Task: estimate the GGA-PBEsol result for a (11-20)-oriented Ni₂Cu₂Al₃ surface (space group R3m) (d_slab = 4.0 Å).
Answer: electronic DOS in a window of about ±0.2 eV centered on the Fermi energy 0.893 states/eV per atom

Task: estimate the r²SCAN result for a (100)-oriented Y₂Al₃Si₂ surface (space group C2/m) (d_slab = 5.0 Å) (remark: doubtful).
Answer: electronic DOS in a window of about ±0.2 eV centered on the Fermi energy 0.402 states/eV per atom